Computed values

HSE run on ReNa2I6, 2D form finished: calculated electronic band gap = 2.38 eV
GGA-PBEsol run on tetragonal Ni3Pt3Mn2 [P4mm, tetragonal], neutral Mn antisite on the Ni site (MnNi) (next to 4 Mn, 6 Ni and 2 Pt), 32-atom supercell, referenced to the pure elements finished: E_form = 0.58 eV
GGA-PBE run on trigonal TaSi3C4 [P3m1, trigonal], neutral C self-interstitial (C_i), 32-atom supercell, referenced to the pure elements finished: E_form = 1.89 eV
revPBE run on Mg [Cmcm] finished: near-Fermi-level density of states (DOS, window half-width ≈ 0.4 eV) = 0.401 states/eV per atom, free-carrier plasma energy averaged over all directions = 7.648 eV, directionally averaged resistivity–mean free path product = 9.863 10⁻¹⁶ Ω m²
DFT-LDA run on rhombohedral ScKO2 [R-3m, rhombohedral], (11-20) surface plane, 4.8 Å thin film finished: ionisation energy = 3.99 eV
HSE06@PBE run on Ga2TeS, 2D form (remark: doubtful) finished: ionisation energy = 5.90 eV
DFT-LDA run on Sn2GeSi [P3m1] finished: near-Fermi-level density of states (DOS, window half-width ≈ 0.4 eV) = 0.261 states/eV per atom
r2SCAN+D3(BJ) run on rutile zinc(II) fluoride, neutral Zn-site vacancy (VZn), 24-atom supercell, F-rich conditions (remark: doubtful: it includes the strain energy of another functional's geometry) finished: E_form = 0.93 eV
GGA-PBE run on indium monoantimonide-I, (110) surface plane, 14.1 Å thin film finished: ionisation energy = 4.51 eV; vs measured: ionisation energy = 4.77 eV (single crystal, (110) face, photoelectric threshold)
PET-OMat-S (machine-learned potential) run on orthorhombic Sn2KCl5 [Fmmm, orthorhombic], neutral Li interstitial defect (Li_i), 32-atom supercell, referenced to the pure elements finished: E_form = -1.07 eV
PBEsol+D3 run on fluorite-type CuAl2, (110) surface plane, 10.1 Å thin film finished: work function Φ = 4.57 eV
GGA-PBE run on rhombohedral In2CTe [R3m, rhombohedral], (11-20) surface plane, 6.0 Å thin film finished: ionisation energy = 4.64 eV
PET-OMat-S (machine-learned potential) run on Sn3PbSe4 [Pm-3m], neutral Se vacancy (next to 6 Sn), 32-atom cell, from the pure elements finished: E_form = 2.16 eV
GFN1-xTB (tight binding) run on cubic Si3C5 [P-43m, cubic] finished: incompressibility = 252 GPa
GGA-PBE run on CdI2-type rhodium ditelluride, (11-20) surface plane, 9.8 Å thin film (remark: doubtful: it includes the strain energy of another functional's geometry) finished: surface energy = 0.74 J m⁻²
GGA-PBEsol run on orthorhombic lithium gallium disulfide, (010) surface plane, 15.8 Å thin film finished: CBM depth below vacuum = 3.50 eV
SCAN run on Sn2SiGeO8 [Pmmm] finished: formation energy per atom = -2.00 eV atom⁻¹
GGA-PBEsol run on Pb3Si2C3, substitutional As impurity at the Pb site (AsPb) (next to 1 C) in a sheet, with 8.33% arsenic finished: near-Fermi-level density of states (DOS, window half-width ≈ 0.4 eV) = 0.198 states/eV per atom
HSE run on wurtzite AlAs [P63mc], (10-10) surface, 6.9 Å film finished: calculated electronic band gap = 2.31 eV; vs measured: bulk AlAs (cubic, F-43m): band gap = 2.16 eV (indirect)
r²SCAN run on orthorhombic FeTeS [Pmn21, orthorhombic] finished: reciprocal of the direction-averaged inverse hole effective mass = 0.597 mₑ
r²SCAN run on Cs4Cd3PbBr12 [Im-3m] finished: calculated electronic band gap = 2.40 eV
GGA-PBE run on tetragonal CoSn2 (cobalt distannide) [I4/mcm, tetragonal], (101) surface plane, 8.3 Å thin film finished: surface energy = 0.71 J m⁻²
GGA-PBEsol run on NaBiSSe [Pmn21], (100) surface, 4.2 Å film finished: calculated direct band gap = 1.323 eV
r²SCAN run on zinc-blende beryllium telluride, substitutional Sb impurity at the Te site (SbTe), 1 out of 16 (remark: doubtful) finished: ΔE_sub = 1.92 eV
PBE+D3(BJ) run on trigonal Mo4S4Se3Te [P3m1, trigonal] finished: lattice parameter a = 3.238 Å, cell length c = 25.03 Å
GGA-PBE run on TaNbAs2O10 [P4mm] (remark: doubtful) finished: reciprocal of the direction-averaged inverse hole effective mass = 2.671 mₑ
TPSS run on antifluorite Li2S [Fm-3m], (111) surface, 13.2 Å film finished: ionisation energy = 4.69 eV
MACE-MPA-0 (machine-learned potential) run on HfTa4C5 [R-3m] finished: incompressibility = 365 GPa
r²SCAN run on Ge2Bi2S5 [Cm] finished: formation energy per atom = -0.28 eV atom⁻¹
GGA-PBEsol run on orthorhombic NiPdGeSi [Pmm2, orthorhombic], (110) surface plane, 9.4 Å thin film finished: work function Φ = 4.76 eV
GGA-PBE run on tetragonal Ni2B (dinickel boride) [I4/mcm, tetragonal], (101) surface plane, 8.1 Å thin film finished: surface energy = 2.25 J m⁻²
WC run on orthorhombic GaCl2 (digallium tetrachloride) [Pnna, orthorhombic], (001) surface plane, 9.5 Å thin film finished: CBM depth below vacuum = 2.96 eV